Q: What does DFT (r2SCAN) give for the L12 Al3Sc(111)/L12 Al3Sc(111) interface with 8.1 × 10¹⁴ C atoms/cm² (listed from the bottom up, close-packed rows parallel, the two leads aligned) (remark: this method missed its lab check; an idealized interface; a lower structure may exist)?
A: The work of separation (at the weakest cut) is 2.31 J/m².

Task: estimate the r²SCAN+rVV10 result for β-Si3N4(0001) with 6.0 F and 6.0 NH per nm², after adsorbing 2.7 HF per nm² (1.50 nm² cell) (remark: a rebuilt layer, which a real surface needn't reach; from a provisional projection).
Answer: mean ICOHP of the intact back bonds to N before the modification (lifted surface Si bonded to 3 F of the added atoms) -8.20 eV and mean ICOHP of the intact back bonds to N after the modification (lifted surface Si bonded to 3 F of the added atoms) -7.18 eV

Task: estimate the optB88-vdW//rev-vdW-DF2 result for the reaction BF* + H* → HF* + B* on Mo(111) (remark: not checked against measurements).
Answer: reaction energy (each species adsorbed separately) 1.44 eV

Q: What does PBE0-D3(BJ)//ωB97X-D3(BJ) give for the gas-phase dissociation MoF5(NHtBu) → MoF5 + NHtBu (remark: not checked against measurements)?
A: The bond dissociation energy at 0 K is 2.10 eV.

Task: estimate the ωB97M(2)//PBE0-D3(BJ) result for the gas-phase reaction SiH2I2 → SiI2 + H2 (remark: the same calculation in ωB97M-V missed its lab check).
Answer: activation enthalpy at 298 K (one step) 271.4 kJ/mol

Q: What does PBEsol ΔSCF on r²SCAN geometries give for substitutional Pd in c-Si (charge 0, atom: Si with 3 Si at 2.36 to 2.38 Å and 1 Pd at 2.37 Å, 2.4 Å from the defect) (remark: such values missed their lab check; the ground state's spin is unsure; one k-point can split like atoms by about 0.3 eV; the frozen core may make Si's shifts 10 to 20% too large; less sure, as charge may have moved towards the hole)?
A: The core-level Si 2p binding-energy shift (relative to the perfect crystal) is 0.12 eV.

Task: estimate the r²SCAN-D4//ωB97X-D3(BJ) result for gaseous TiCl3(NH3) (name: amminetrichlorotitanium) (remark: not checked against measurements).
Answer: vertical ionization energy 7.30 eV, adiabatic ionization energy 7.00 eV, vertical electron affinity 0.80 eV, adiabatic electron affinity 1.21 eV and anion vertical detachment energy 1.73 eV

Q: What does hybrid DFT (HSE06) give for O vacancy in the vicinity of the a-SiO2/a-Hf0.5Zr0.5O2 interface (5.6 Å into the amorphous Hf0.5Zr0.5O2 from interface 1, at a site bonded to 3 Zr) (remark: one site in one model; the glass itself may hold the carrier; this method missed its lab check)?
A: The transition level above valence band of amorphous Hf0.5Zr0.5O2 (+1/0) is 4.36 eV, the transition level below conduction band of amorphous Hf0.5Zr0.5O2 (+1/0) is 0.95 eV, the transition level above valence band of amorphous SiO2 (+1/0) is 5.04 eV and the transition level below conduction band of amorphous SiO2 (+1/0) is 2.43 eV.

Q: What does transition-state theory on HSE06-D3(BJ)//r²SCAN+rVV10 give for the reaction O-[C5H13O2Si]* + MoCl5 → O-MoCl4* + [C5H13O2Si]Cl at a full inhibitor layer of trimethoxy(propyl)silane (bound by Si(nPr)(OMe)3 + H* → SiC5H13O2* + CH4O; 2.8 per nm²), less one molecule per cell, on amorphous SiO2 with 4.1 OH per nm² (1.45 nm² cell, gas at 10 Pa) (remark: not checked against measurements; one patch of a glass that a learned potential made; the slab has a lower form; with estimated vibrations)?
A: The log10 of the net rate per site in s⁻¹, ignoring competing reactions (250 °C) is -14.9, the log10 of the net rate per site in s⁻¹, ignoring competing reactions (400 °C) is -11.8 and the log10 of the net rate per site in s⁻¹, ignoring competing reactions (550 °C) is -9.8.

Q: What does DLPNO-CCSD(T)/CBS//B3LYP-D4 plus ωB97M-V/SMD solvation give for the aqueous cleavage of the Si-Si bond of SiH2(SiH3)-SiH3 (a cluster model of silicon) by HO2⁻ (keeping its O-O bond) (3 further explicit waters, etchant at 1 mol/L, associative path) (remark: this method missed its lab check)?
A: The Gibbs energy of the reactant complex relative to the separated reactants (25 °C) is 28.3 kJ/mol, the Gibbs energy of the first transition state relative to the separated reactants (Si-O forms, 25 °C) is 34.7 kJ/mol, the Gibbs energy of the first intermediate relative to the separated reactants (adduct, 25 °C) is 25.3 kJ/mol, the Gibbs energy of the second intermediate relative to the separated reactants (with the bond broken and a new group on the center, 25 °C) is 61.6 kJ/mol and the Gibbs energy of the product complex relative to the separated reactants (25 °C) is -58.0 kJ/mol.

Q: What does LC-ωPBE-D3(BJ)/SMD//B3LYP-D4 with no outer waters give for the ligand-exchange equilibrium [In(H2O)6]³⁺ + C9H6NO⁻ ⇄ [In(C9H6NO)(H2O)4]²⁺ + 2 H2O in aqueous medium (ligand, in any protonation state: 8-hydroxyquinolinate) (remark: the same calculation in ωB97M-V/SMD missed its lab check; the method's mean absolute error on like measurements is 8.8 log units; a structure keeps a stray imaginary mode)?
A: The log10 of the binding constant at 25 °C is 25.5.

Q: What does DFT (r2SCAN) give for Mg replacing Ta in cubic TaC (remark: not checked against measurements)?
A: The isotropic principal value of the elastic dipole (positive if it expands the crystal) is -0.5 eV.

Q: What does RPBE on r²SCAN+rVV10 geometries give for Ru/1H-MoS2 free-standing monolayer with two adjacent top-face S monovacancies (one Ru atom) (remark: the same calculation in r2SCAN+rVV10 missed its lab check)?
A: The binding energy (at its deepest site, against the free atom, positive if bound) is 4.31 eV, the energy relative to the free atom (at the transition state for passing through) is -1.45 eV, the energy relative to an adatom on the pristine sheet (at its deepest site) is -2.05 eV and the energy relative to an adatom on the pristine sheet (at the transition state for passing through) is 0.81 eV.

Q: What does DFT (r2SCAN) give for a Ga atom (bonded to 4 O; 3.81 Å from the defect) at an O vacancy holding one H (charge +1; as H on metal; the missing O was bonded to 1 Ga and 2 Zn; nearest metals Ga at 1.8 Å, Zn at 1.9 Å, Zn at 2.3 Å, Zn at 2.6 Å and Ga at 3.3 Å) in amorphous phase of In-Ga-Zn-O with 1:3:6 cation stoichiometry (remark: not checked against measurements; a learned potential made the glass; without the cell's charged background, about 0.2 eV higher per unit of positive charge; with the core hole its sign may differ)?
A: The initial-state Ga 1s binding-energy shift (relative to its element's mean in the defect-free film) is 0.34 eV and the initial-state Ga 1s binding-energy shift (relative to the same atom without the defect) is 0.29 eV.

Q: What does PBE0-D3(BJ)/SMD//B3LYP-D4 with no outer waters and a literature proton hydration energy give for the reaction [Cu(C2H7NO)(H2O)2]⁺ ⇌ [Cu(C2H7NO)(OH)] + H2O + H⁺ in aqueous solution (ligand, in any protonation state: ethanolamine) (remark: the same calculation in ωB97M-V/SMD missed its lab check; the method's mean absolute error on like measurements is 4.1 log units)?
A: The pKa at 25 °C is 7.8.

Task: estimate the B3LYP-D4/C-PCM with no outer waters result for Hf(C6H5O2)(OH)(H2O)5²⁺ (aq) (dodecahedral, singlet, ligand bound by 1 phenolic O and 1 phenolic OH, protonated at coordinated phenolic O; ligand, in any protonation state: catecholate).
Answer: bond length from Hf to the ligand's phenolic O 2.064 Å, bond length from Hf to the ligand's phenolic OH 2.333 Å, bond length from Hf to hydroxide 2.004 Å, shortest bond length from Hf to water 2.278 Å and longest bond length from Hf to water 2.363 Å

Task: estimate the DFT (r2SCAN) result for Co segregated at the Σ9 (114)[1-10] symmetric tilt grain boundary in fcc Cu (substituting for Cu 2.1 Å from the boundary plane, one solute atom per 1.08 nm²) (remark: this method missed its lab check).
Answer: segregation energy from a substitutional site in bulk Cu (negative if bound) 0.06 eV

Q: What does detailed balance with unit sticking on r²SCAN+rVV10//rev-vdW-DF2 give for adsorbed N2H4 on Ir(211) (remark: the same calculation in rev-vdW-DF2 missed its lab check on binding energies)?
A: The log10 of the desorption rate constant in s⁻¹ (200 °C) is -6.9, the log10 of the desorption rate constant in s⁻¹ (300 °C) is -2.8 and the log10 of the desorption rate constant in s⁻¹ (400 °C) is 0.1.

Q: What does HSE06 ΔSCF on r²SCAN geometries give for the B–O complex (B_Si–O_i) in zinc-blende Si0.5Ge0.5 (an ordered alloy, charge -1, atom: B with 4 Ge at 2.09 to 2.15 Å, part of the defect) (remark: such values missed their lab check, which had only other elements; one k-point can split like atoms by about 0.3 eV)?
A: The core-level B 1s binding-energy shift (relative to B on Ge's site at charge -1) is 0.33 eV.

Q: What does LC-ωPBE-D3(BJ)/SMD//B3LYP-D4 with no outer waters give for [TiO(H2O)5]²⁺(aq) + C2H2O4(aq) ⇌ [TiO(C2H2O4)(H2O)4]²⁺(aq) + H2O (ligand, in any protonation state: oxalate) (remark: not checked against measurements, and ωB97M-V/SMD's mean absolute error on binding constants is 8.1 log units)?
A: The log10 of the equilibrium constant at 25 °C is -4.1.

Q: What does DFT (PBEsol) give for wurtzite AlN alloyed with In at 16.7% of the cation sites ((0001) film at -3% biaxial strain, one quasi-random Al40In8N48 cell) (remark: not checked against measurements)?
A: The longitudinal sound speed along c at open circuit is 9.89 km/s.

Q: What does DFT (r2SCAN) give for an O atom (bonded to 3 In and 1 Zn; 3.50 Å from the defect) (the higher in coupling of 2 such) at an O vacancy (charge 0; the missing O was bonded to 2 In and 1 Ga; nearest metals Ga at 1.6 Å, In at 1.7 Å, In at 2.2 Å, Zn at 3.8 Å and In at 3.9 Å) in amorphous In-Ga-Zn oxide (In:Ga:Zn = 2:1:1) (remark: such values missed their lab check; a learned potential made the glass)?
A: The quadrupole coupling C_Q of ¹⁷O is 2.21 MHz and the field-gradient asymmetry η is 0.86.

Q: What does rev-vdW-DF2 give for the reaction Zr(N(CH3)2)* → Zr* + N(CH3)2* on Si-terminated ZrSi2(021) (axes c < a < b) (remark: this method missed its lab check; the barrier may be too low, as DFT didn't follow the whole path)?
A: The activation barrier from the adsorbed reactant is 1.39 eV.

Task: estimate the DFT (r2SCAN) result for an O atom (neighbours Ga at 1.83 Å (which has 3 O), Ga at 1.84 Å (4 O), Zn at 2.00 Å (4 O); 3.09 Å from the defect) at an O vacancy (charge +1; the missing O was bonded to 2 Ga and 1 Zn; nearest metals Ga at 1.8 Å, Ga at 1.9 Å, Zn at 2.6 Å, Ga at 3.5 Å and Ga at 3.8 Å) in a-Ga-Zn-O (cation ratio Ga:Zn = 1:1) (remark: not checked against measurements; a learned potential made the glass; this form is never the stable one in HSE06).
Answer: isotropic ¹⁷O hyperfine coupling -27.2 MHz, principal ¹⁷O hyperfine value (smallest in size) -18.4 MHz, principal ¹⁷O hyperfine value (middle in size) -18.7 MHz and principal ¹⁷O hyperfine value (largest in size) -44.6 MHz

Q: What does DFT (r2SCAN) give for P21/c-phase ZrO2 with 12.5% of the cation sites taken by V and 6.25% of the anion sites taken by N (stress-free, one quasi-random Zr28V4O60N4 cell) (remark: not checked against measurements)?
A: The shortest edge of the pseudocubic cell is 5.132 Å, the middle edge of the pseudocubic cell is 5.153 Å and the longest edge of the pseudocubic cell is 5.375 Å.

Task: estimate the RPBE on rescaled r²SCAN geometries result for a free-standing 0.7 nm thick (110) film of Ta (Im-3m, No. 229) (3 atomic layers, with 6.5 Cl atoms/nm² adsorbed in an ordered layer on the top face, 300 K, current along [001]) (remark: not checked against measurements).
Answer: ballistic conductance per width 11.9 G₀/nm, ballistic conductance per cross-sectional area 1.30 ×10¹⁵ S/m², ratio to the bulk's ballistic conductance per area 0.748, ratio to the bulk's conductivity (at the same constant relaxation time) 0.630 and ratio to the clean film's ballistic conductance (along the same crystal direction) 0.720

Q: What does a collision-limit estimate on PBE0-D3(BJ) give for the gas-phase reaction [InMe2(NH2)]2 → 2 InMe2(NH2) (remark: not checked against measurements)?
A: The log10 of an upper bound on the high-pressure rate constant in s⁻¹ (200 °C) is -1.4, the log10 of an upper bound on the high-pressure rate constant in s⁻¹ (300 °C) is 2.5 and the log10 of an upper bound on the high-pressure rate constant in s⁻¹ (400 °C) is 5.2.

Q: What does r²SCAN+rVV10 give for a surface Ti atom (bonded to 6 N; 2.2 Å below the surface's top heavy atom; one of 13 alike) of clean TiN(100)?
A: The shortest bond length Ti-N is 2.11 Å and the longest bond length Ti-N is 2.16 Å.

Task: estimate the hybrid DFT (HSE06) result for an O vacancy with added 2 H near the interface of monoclinic HfO2(001) on amorphous SiO2 (0.5 Å into the monoclinic HfO2 from interface 2) (remark: one site in one model; includes a wider rearrangement of the stack; the passivant doesn't stay bonded at the defect; a nearby site is lower; a lower state of another sort isn't counted; not checked against measurements).
Answer: binding energy (positive if bound) relative to 2 free H atoms (Fermi level at the VBM of monoclinic HfO2) 10.24 eV

Task: estimate the transition-state theory on optB88-vdW//r²SCAN+rVV10 result for (cyclopentadienyl)tris(dimethylamido)hafnium adsorbed on a full inhibitor layer of ethanethiol (bound by EtSH → C2H5S* + ½ H2; 6.3 per nm²), less one molecule per cell, on clean Ru(0001) (1.57 nm² cell) (remark: not checked against measurements; with estimated vibrations).
Answer: Arrhenius activation energy of molecular desorption (250 °C) 0.73 eV, log10 of the rate constant of molecular desorption in s⁻¹ (150 °C) 10.3 and log10 of the rate constant of molecular desorption in s⁻¹ (250 °C) 12.0

Q: What does harmonic transition-state theory on rev-vdW-DF2 give for MoF5_ads → MoF4_ads + F_ads on silicon-terminated tetragonal MoSi2(112) (remark: this method missed its lab check on barriers; further bonds break past the saddle)?
A: The log10 of the forward rate constant in s⁻¹ (200 °C) is 10.9, the log10 of the forward rate constant in s⁻¹ (300 °C) is 11.2, the log10 of the forward rate constant in s⁻¹ (400 °C) is 11.4, the log10 of the backward rate constant in s⁻¹ (300 °C, per site at unit coverages) is 2.3 and the log10 of the reaction probability per collision from the gas (300 °C) is 0.0.

Q: What does r²SCAN+rVV10 give for a regular Si-O bond near the interface of Si4O5N2 on Si(001) (0.7 Å into the Si from interface 1, total charge 0, reaction: Si-O + HF → Si-F + H-O) (remark: one path at one site in one model; not checked against measurements)?
A: The energy of the initial state relative to the neutral site alone and HF in the gas is 0.13 eV, the energy of the transition state relative to the neutral site alone and HF in the gas is 0.55 eV and the energy of the final state relative to the neutral site alone and HF in the gas is -0.85 eV.